Calculated properties

* amorphous InGaZnO4 with a low mass density of 5.24 g cm⁻³, In atom (neighbours O at 2.08, 2.14, 2.26 and 2.31 Å; nearest metal Zn at 3.21 Å; 1.8 Å from the defect) with the most spin in its sphere at an O vacancy (charge +1; the missing O was bonded to 1 In, 1 Ga and 1 Zn; nearest metals In at 1.8 Å, Zn at 2.1 Å, Ga at 2.8 Å, In at 3.0 Å and Ga at 3.3 Å): r²SCAN (remark: a learned potential made the glass; this form is never the stable one in HSE06) atomic s spin population ρs in the PAW sphere 0.156 electrons, spin-up minus spin-down p occupancy of the atom's PAW sphere 0.088 electrons, d spin density integrated over the atom's PAW sphere 0.002 electrons